First-principles data

formula & symmetry & system & measured & method & work function φ [eV] \\
\hline
(20$\bar{2}$5)-oriented Mg$_2$RhCu$_3$ surface & R$\bar{3}$m & - & - & r²SCAN & 3.9 \\
(130)-oriented Hf$_3$SnC surface & Cmcm & - & - & r²SCAN & 4.0 \\
(31$\bar{2}$)-oriented LaAc$_4$Pt$_4$ surface & C2/m & - & - & r²SCAN & 2.9 \\
(100)-oriented ordered In$_{0.75}$Ga$_{0.25}$Bi surface & P$\bar{4}$3m & - & - & r²SCAN+rVV10 & 4.2 \\
(10$\bar{1}$4)-oriented Tm$_3$Mg$_2$Al surface & P$\bar{3}$m1 & - & - & r²SCAN & 3.3 \\
(010)-oriented La$_2$MgCo$_2$ surface & Cmmm & - & - & r²SCAN & 3.2 \\
(110)-oriented B2 HfRu surface & Pm$\bar{3}$m & - & - & r²SCAN & 4.4 \\
TaS (tantalum monosulfide) & P6$_3$/mmc & (0001)-oriented surface & - & r²SCAN+rVV10 & 5.1 \\
(10$\bar{1}$2)-oriented Gd$_2$PdAl$_3$ surface & P6$_3$/mmc & - & - & r²SCAN & 3.2 \\
(10$\bar{1}$)-oriented Sc$_6$GeS$_5$ surface & C2/m & - & - & r²SCAN & 3.0 \\
ScSe3 & P21/m & (102) surface & - & r²SCAN+rVV10 & 5.7 \\
(11$\bar{2}$8)-oriented PrZnGe surface & P6$_3$/mmc & - & - & r²SCAN & 3.6 \\
Nb3As & Pm-3n & (111) surface & - & r²SCAN & 3.7 \\
(331)-oriented face-centered cubic nickel surface & - & - & Ni (fcc, Fm-3m): work function = 5 eV (photoelectric) & r²SCAN & 4.5 \\
(017)-oriented Ba$_3$Pt$_4$Sb$_4$ surface & Immm & - & - & r²SCAN+rVV10 & 3.7 \\
(10$\bar{1}$0)-oriented Sc$_2$AsS surface & P6$_3$/mmc & - & - & r²SCAN & 3.9 \\
(121)-oriented Th$_4$As$_3$S surface & P2/c & - & - & r²SCAN & 2.9 \\
(001)-oriented TiVSe$_4$ surface & P2/m & - & - & r²SCAN+rVV10 & 5.7 \\
CeIr3B2 & P6/mmm & (20-21) surface & - & r²SCAN & 3.9 \\
(011)-oriented LiTa$_5$Ru$_6$ surface & Immm & - & - & r²SCAN & 3.7 \\
(017)-oriented Ca$_3$Pd$_4$As$_4$ surface & Immm & - & - & r²SCAN & 4.0 \\
Y2AgGa & Fm-3m & (111) surface & - & r²SCAN & 3.1 \\
(111)-oriented BaAg$_2$In$_2$ surface & Pnma & - & - & r²SCAN & 3.1 \\
ZrV2C & Cmmm & (041) surface & - & r²SCAN+rVV10 & 3.5 \\